Calculated properties

1. Rh (rhodium) (space group Fm-3m), cleavage fracture on a (111) plane decorated with Pd_Rh substitutional defects, Γ_Pd = 4.0 nm⁻² (1 per 4 primitive 2D cells), cell charge q = 0, cleaved between atomic planes spaced by 2.19 Å: r²SCAN (remark: r2SCAN probably overstates the clean faces' magnetism) rigid separation energy (rigidly separated, far apart) 4.298 J/m²